First-principles data

r²SCAN+rVV10 run on GaRhSe3 (Pnma) finished: specific heat at constant volume at 298 K = 0.284 J/(g K)